Simulation summary

r²SCAN run on YbCmV2O8 [I-4m2] finished: valence-band effective DOS at 300 K = 8.4e+20 cm⁻³, spacing between the uppermost valence band and the next one of like spin = 0.00 eV, energy separation between the spin-up and spin-down valence-band maxima = 0.90 eV
r²SCAN+rVV10 run on Cs4Re6Se13 [C2/c] finished: electron effective mass me* at 2° from the (001) normal = 1.3 m_e, electron effective mass along b = 1.9 m_e, me* at 2° from a = 6.8 m_e
r²SCAN run on intermetallic In3Ga8Sn [R3m] finished: ρ × λ (worst axis) = 10.4 ×10⁻¹⁶ Ω m²
r²SCAN run on Zr3CSbN [P-3m1] finished: density of states at the Fermi level = 0.52 per eV per atom